Calculations on rhombohedral magnesium copper arsenide (Mg2Cu3As) (R-3m) with r2SCAN+D3(BJ)-ATM yield a DOS within ~0.2 eV of EF of 0.245 states/eV per atom.
Calculations on orthorhombic lead beryllium sulfide (Pb2BeS3) (Immm) with MACE-MPA-0 (machine-learned potential) yield an average volume per atom of 21.8 Å3/atom.
Calculations on tetragonal Zr-In-Ga compound Zr2InGa (P4/mmm) with HISS yield a DOS within ~0.2 eV of EF of 0.422 states/eV per atom, a mean Fermi speed of 6.188 10⁵ m/s, an arithmetic mean of the Voigt and Reuss shear moduli of 63.79 GPa, an aggregate Young's modulus Y (VRH) of 160.7 GPa, an elastic constant C11 of 198.6 GPa and an elastic constant C12 of 68.93 GPa.
Calculations on In2Ga6Se7S (P3m1) with CAM-B3LYP yield a computed smallest valence-to-conduction band gap at the same k-point of 3.969 eV.
With PBEsol, we obtain for trigonal rubidium mercury indium fluoride (RbHgInF6) (P312) (remark: doubtful) a hole effective mass (harmonic mean over directions) of 7.555 m_e.
Calculations on orthorhombic Co-Cu-Al compound Co2CuAl (Fmmm) with PBEsol (remark: doubtful: it relaxed to a cell whose proportions differ from the given one's by over 8%) yield a magnetization M of 0.50 Bohr magnetons per atom.
With r2SCAN+D3(BJ), we obtain for hexagonal YHBrI (P63mc) (+1% uniaxial strain along [0001]) a strain energy of 0.204 meV atom⁻¹ and a uniaxial stress (tension positive) of 0.258 GPa.
With SevenNet-0 (machine-learned potential), we obtain for trigonal Sr2H2O2ClBr (P3m1) an average volume per atom of 20.1 Å3/atom.
With PET-OMAD-S (machine-learned potential), we obtain for tetragonal Ba2TeO (P4/mmm) (remark: doubtful: the cell and its end members may not have kept one structure) an excess enthalpy over a mechanical mixture of Fm-3m BaO and Fm-3m BaTe of 518.5 meV atom⁻¹.
With LDA, we obtain for orthorhombic Ag2CaSiS4 (I222) (remark: doubtful: the gap is so narrow that the bands may be inverted) an effective mass of electrons of 0.28 m_e.
With optPBE-vdW, we obtain for tetragonal strontium copper telluride (SrCu2Te2) (I4/mmm) an average volume per atom of 25.1 Å3/atom.
Calculations on monoclinic Si3C (C2/m) (-0.75% biaxial strain in the (001) plane) with Tersoff (force field) yield a strain energy of 1.148 meV atom⁻¹ and an average in-plane stress (σxx + σyy)/2 (tensile > 0) of -1.728 GPa.
Calculations on cubic Ti-Ir-Zn-Al compound TiIrZnAl (F-43m) with PBEsol on HSE06 bands with spin–orbit coupling yield an isotropic average of the electron mobility at T = 300 K of 31.83 cm²/(V s), a μn (∥ stress, 300 K) of 31.83 cm²/(V s), a μn (⊥ stress, avg., 300 K) of 31.83 cm²/(V s), a direction-averaged hole drift mobility at 300 K of 89.83 cm²/(V s), a μh along the stress axis at 300 K of 89.83 cm²/(V s) and an average hole mobility perpendicular to the stress at 300 K of 89.83 cm²/(V s).
As measured, Mg2SiO4 (forsterite, Pnma) at ambient pressure has a static permittivity of 6.3 (at 1 MHz). With r2SCAN, we obtain for orthorhombic Mg2SiO4 (Cmc21) (at 10 GPa) a static relative permittivity of 12.5.
With vdW-DF3-opt1, we obtain for MgZn3Se2Te2 (Amm2) an effective mass of electrons of 0.10 m_e.
Calculations on cubic tantalum iridium silicide (TaIrSi) (F-43m) with DSH yield a computed smallest valence-to-conduction band gap at the same k-point of 1.943 eV.
Calculations on monoclinic Al2Au2SSe3 (C2) with PET-OMAD-S+D3(BJ) (machine-learned potential) yield a formation energy from the elements of -0.45 eV atom⁻¹.
With PBEsol+D3(BJ), we obtain for monoclinic mercury zinc sulfide (HgZn3S4) (Cm) (at 1 GPa) a computed VBM–CBM gap of 1.25 eV.
Calculations on orthorhombic manganese oxide (MnO) (Cmc21) (-2% biaxial strain in the (001) plane) with vdW-DF-cx yield a magnetization M of 0.00 Bohr magnetons per atom.
Experimentally, Cd0.75Hg0.25Te (alloy, F-43m) has an optical gap of 1.15 eV (film, electrodeposited as x = 0.72, annealed at 300 C with Hg loss, optical absorption). Calculations on rhombohedral cadmium mercury telluride (Cd3HgTe4) (R3m) (at 0.5 GPa) with HSE12 yield a computed smallest valence-to-conduction band gap at the same k-point of 1.225 eV.
With r2SCAN, we obtain for rhombohedral Al4P3As (R3m) (-1.5% biaxial strain in the (0001) plane) a lattice parameter a of 3.846 Å, a c-axis length of 38.56 Å, a density ρ of 2.781 g/cm³, a ⟨dNN⟩ of 2.365 Å, a shortest P–neighbor distance in the first coordination shell of 2.360 Å and a longest P bond length in the first coordination shell of 2.369 Å.
Calculations on monoclinic AgAsO3 (C2/m) with PBEsol+D3(BJ) yield an effective mass of electrons of 0.25 m_e.
With evGW0@PBEsol, we obtain for monoclinic calcium tungsten oxide (CaWO4) (P2/c) a computed VBM–CBM gap of 5.80 eV.
With SevenNet-0 (machine-learned potential), we obtain for orthorhombic Pd-Pt compound Pd5Pt (Cmmm) an arithmetic mean of the Voigt and Reuss shear moduli of 46.31 GPa, an aggregate Young's modulus Y (VRH) of 127.3 GPa, a Poisson's ratio (Voigt–Reuss–Hill average) of 0.374, a longitudinal acoustic velocity (polycrystalline average) of 4.208 km/s, a transverse acoustic velocity vT in polycrystalline form of 1.887 km/s and a Debye characteristic temperature from elastic data of 254.3 K.